Computed values

[r2SCAN+rVV10] amorphous TiO2 with 4.1 OH per nm², reaction [C5H7O2]* + Ru(tmm)(CO)3 → [C5H7O2]Ru(tmm)(CO)2* + CO (Ru(tmm)(CO)3 = tricarbonyl(trimethylenemethane)ruthenium) at a full inhibitor layer of acetylacetone (enol) (bound by Hacac + OH* → C5H7O2* + H2O; 2.0 per nm²), 1.46 nm² cell (remark: one patch of a glass that a learned potential made): Bader atomic charge of the O atom taking part in the reaction, at the transition state = -1.23 e, Bader atomic charge of the Ru atom taking part in the reaction, at the transition state = 0.84 e, Bader atomic charge of the C atom taking part in the reaction, at the transition state = 1.19 e
[r2SCAN+rVV10] β-Si3N4(0001) with 6.0 OH and 6.0 NH per nm², carrying the product of Ru(dmbd)(CO)3 → Ru(dmbd)(CO)2* + CO, reaction Ru(dmbd)(CO)2* + H2 → Ru(dmbd)(CO)2(H2) (which leaves the surface), in-plane cell area 1.50 nm² (remark: the saddle may be that of another motion; the slab has a lower form): Bader atomic charge of the O atom taking part in the reaction, at the transition state = -1.48 e, Bader atomic charge of the Ru atom taking part in the reaction, at the transition state = 0.80 e
[r2SCAN+rVV10] a-HfO2 (6.7 OH/nm²), reaction O-H* + Ru(tmm)(CO)3 → O-Ru(CO)3(tmm·H)* (Ru(tmm)(CO)3 = tricarbonyl(trimethylenemethane)ruthenium) at a full inhibitor layer of (dimethylamino)trimethylsilane (bound by SiMe3(NMe2) + H* → SiC3H9* + C2H7N; 2.5 per nm²), less one molecule per cell,, in-plane cell area 1.19 nm² (remark: one patch of a glass that a learned potential made): Bader atomic charge of the O atom taking part in the reaction, at the transition state = -1.31 e, Bader atomic charge of the H atom taking part in the reaction, at the transition state = 0.25 e, Bader atomic charge of the Ru atom taking part in the reaction, at the transition state = 0.98 e, Bader atomic charge of the C atom taking part in the reaction, at the transition state = -0.19 e
[r2SCAN+rVV10] methylated a-SiO2 (SiOCH model) with 2.8 Si-CH3 and 1.4 OH per nm², reaction O-H* + Ru(dmbd)(CO)3 → O-Ru(CO)3(dmbd·H)* (Ru(dmbd)(CO)3 = tricarbonyl(2,3-dimethylbutadiene)ruthenium) at a full inhibitor layer of bis(dimethylamino)dimethylsilane (bound by SiMe2(NMe2)2 + H* → SiC4H12N* + C2H7N; 0.7 per nm²), in-plane cell area 1.45 nm² (remark: one patch of a glass that a learned potential made; the slab may have a lower form): Bader atomic charge of the O atom taking part in the reaction, at the transition state = -1.46 e, Bader atomic charge of the H atom taking part in the reaction, at the transition state = 0.47 e, Bader atomic charge of the Ru atom taking part in the reaction, at the transition state = 1.05 e, Bader atomic charge of the C atom taking part in the reaction, at the transition state = -0.37 e
[r2SCAN+rVV10] m-ZrO2(-111) hydroxylated with 4.5 bridging OH nm⁻², reaction O-H* + Hf(NMe2)4 → O-Hf(NMe2)3* + HNMe2 (Hf(NMe2)4 = tetrakis(dimethylamido)hafnium) at a full inhibitor layer of butanal (bound by butanal + H* → C4H9O*; 3.0 per nm²), in-plane cell area 1.33 nm² (remark: an unconfirmed saddle): Bader atomic charge of the O atom taking part in the reaction, at the transition state = -1.37 e, Bader atomic charge of the H atom taking part in the reaction, at the transition state = 0.56 e, Bader atomic charge of the Hf atom taking part in the reaction, at the transition state = 2.46 e, Bader atomic charge of the N atom taking part in the reaction, at the transition state = -1.26 e
[r2SCAN+rVV10] bare Mo(110) surface, reaction [CH3O3S]* + Mo(CO)6 → [CH3O3S]Mo(CO)5* + CO at a full inhibitor layer of methanesulfonic acid (bound by MeSO3H → CH3SO3* + ½ H2; 5.9 per nm²), less one molecule per cell,, in-plane cell area 1.54 nm² (remark: the reference layer relaxed to a lower form): Bader atomic charge of the O atom taking part in the reaction, at the transition state = -1.39 e, Bader atomic charge of the Mo atom taking part in the reaction, at the transition state = 1.41 e, Bader atomic charge of the C atom taking part in the reaction, at the transition state = 1.15 e
[r2SCAN+rVV10] a-Al2O3 (7.2 OH/nm²), reaction O-H* + WCl5 → O-WCl4* + HCl at a full inhibitor layer of bis(dimethylamino)dimethylsilane (bound by SiMe2(NMe2)2 + H* → SiC4H12N* + C2H7N; 1.8 per nm²), in-plane cell area 1.11 nm² (remark: one patch of a glass that a learned potential made; the slab has a lower form): Bader atomic charge of the O atom taking part in the reaction, at the transition state = -1.25 e, Bader atomic charge of the H atom taking part in the reaction, at the transition state = 0.51 e, Bader atomic charge of the W atom taking part in the reaction, at the transition state = 2.40 e, Bader atomic charge of the Cl atom taking part in the reaction, at the transition state = -0.51 e
[r2SCAN+rVV10] a-Ta2O5 (4.7 OH/nm²), reaction Ru(tmm)(CO)3 → Ru(tmm)(CO)2* + CO (Ru(tmm)(CO)3 = tricarbonyl(trimethylenemethane)ruthenium) at a full inhibitor layer of trimethoxy(propyl)silane (bound by Si(nPr)(OMe)3 + H* → SiC5H13O2* + CH4O; 1.6 per nm²), less one molecule per cell,, in-plane cell area 1.27 nm² (remark: an unconfirmed saddle; one patch of a glass that a learned potential made; the slab has a lower form): Bader atomic charge of the O atom taking part in the reaction, at the transition state = -1.21 e, Bader atomic charge of the Ru atom taking part in the reaction, at the transition state = 0.85 e, Bader atomic charge of the C atom taking part in the reaction, at the transition state = 1.14 e
[r2SCAN+rVV10] clean TiN(100) surface, reaction [C4H7O]* + Ru(chd)(CO)3 → [C4H7O]Ru(chd)(CO)2* + CO (Ru(chd)(CO)3 = tricarbonyl(1,3-cyclohexadiene)ruthenium) at a full inhibitor layer of butanal (bound by butanal → C4H7O* + ½ H2; 5.6 per nm²), less one molecule per cell,, in-plane cell area 1.78 nm²: Bader atomic charge of the O atom taking part in the reaction, at the transition state = -1.24 e, Bader atomic charge of the Ru atom taking part in the reaction, at the transition state = 0.84 e, Bader atomic charge of the C atom taking part in the reaction, at the transition state = 1.11 e
[r2SCAN+rVV10] bare Ru(0001), reaction RuO4 → RuO3* + O* at a full inhibitor layer of hexanethiol (bound by HexSH → C6H13S* + ½ H2; 5.7 per nm²), less one molecule per cell,, 1.57 nm² cell (remark: an unconfirmed saddle): Bader atomic charge of the O atom taking part in the reaction, at the transition state = -0.90 e
[r2SCAN+rVV10] a-InGaZnO4 (6.9 OH/nm²), reaction O-[C3H9Si]* + HfCl4 → O-HfCl3* + [C3H9Si]Cl at a full inhibitor layer of (dimethylamino)trimethylsilane (bound by SiMe3(NMe2) + H* → SiC3H9* + C2H7N; 3.4 per nm²), less one molecule per cell,, in-plane cell area 1.16 nm² (remark: one patch of a glass that a learned potential made; the slab has a lower form): Bader atomic charge of the O atom taking part in the reaction, at the transition state = -1.31 e, Bader atomic charge of the Si atom taking part in the reaction, at the transition state = 2.82 e, Bader atomic charge of the Hf atom taking part in the reaction, at the transition state = 2.54 e, Bader atomic charge of the Cl atom taking part in the reaction, at the transition state = -0.69 e
[r2SCAN+rVV10] Cu2O(100) with 5.6 bridging OH/nm² (model of native copper oxide), reaction O-H* + Hf(MeCp)2Me(OMe) → O-Hf(MeCp)2(OMe)* + CH4 (Hf(MeCp)2Me(OMe) = methoxo(methyl)bis(methylcyclopentadienyl)hafnium), in-plane cell area 1.43 nm²: Bader atomic charge of the O atom taking part in the reaction, at the transition state = -1.23 e, Bader atomic charge of the H atom taking part in the reaction, at the transition state = 0.51 e, Bader atomic charge of the Hf atom taking part in the reaction, at the transition state = 2.35 e, Bader atomic charge of the C atom taking part in the reaction, at the transition state = -0.45 e